With r2SCAN+D3(BJ), we obtain for TaMo2ReS8 (space group Pmm2) a computed minimum direct band gap of 1.560 eV.